DFT results

Within r2SCAN with half a core hole, an O atom (neighbours Zn at 1.87 Å (which has 4 O), Zn at 1.90 Å (4 O), In at 2.09 Å (5 O)) in amorphous mixed oxide of indium, gallium and zinc in the atomic proportions 1:1:2 (undefected host, quenched structure no. 8, broadening width 1 eV, energies corrected to reproduce the experimental peak in ZnO) (remark: such values missed their lab check; a learned potential made the glass) is found to have a rising-edge energy at 0.25 Mb in the O K-edge absorption spectrum of 531.62 eV, an O K-edge XAS centroid (528–548 eV) of 538.58 eV, an O K-edge XANES peak energy (peak 1 of 4) of 533.3 eV, an energy position of oxygen K-edge XANES peak 2 of 4 of 538.5 eV, an O K-edge photoabsorption peak location (no. 3 of 4) of 541.4 eV and an energy position of peak 4 of 4 in the O K-edge X-ray absorption near-edge structure of 545.9 eV.
Within hybrid DFT (HSE06), an Ag atom occupying a Si lattice site in 4H-carborundum (4H polytype, charge -2, spin 1/2, on the hexagonal site of Si, about C1 symmetry, nucleus: C with 4 Si at 1.87 to 1.90 Å, 2.91 Å from the atom with the most spin) is found to have an isotropic ¹³C hyperfine coupling constant of 12.9 MHz, a dipolar ¹³C hyperfine coupling constant T (A∥ = a_iso + 2T) of 5.62 MHz, an atomic spin population (Voronoi partitioning) of 0.048 electrons, a s contribution to the site's PAW-sphere spin magnetisation of 0.003 electrons and a local p-channel spin population (PAW-sphere projection) of 0.030 electrons.